formula & space group & system & theory & remark & theoretical band-gap energy [eV] & experimental value \\
\hline
LiLa₂RuO₆ & C2/m & - & M06 & - & 3.03 & - \\
SFMO & I4/m & - & HSE06 hybrid DFT & doubtful & 0.00 & band gap = 0 eV (tetragonal double perovskite, metallic, no gap) \\
Al₅NAs₂Sb₂ & R3m & - & rVV10 & - & 0.00 & - \\
Ti₂FeN & P6₃/mmc & fixed Hf₂FeN cell & r2SCAN meta-GGA & - & 0.00 & - \\
Ta₂VSnSe₈ & P3m1 & under uniaxial strain of -3% in the [11-20] direction & HSE06 hybrid DFT & - & 0.00 & - \\
C₃₀H₂₀ & P-1 & - & HISS & - & 2.28 & - \\
FeZn & P4/mmm & - & MS-PBEl & - & 0.00 & - \\
Y₂AuMg & Fm-3m & (111) biaxial strain, ε = -1% & DFT (PBEsol) & - & 0.00 & - \\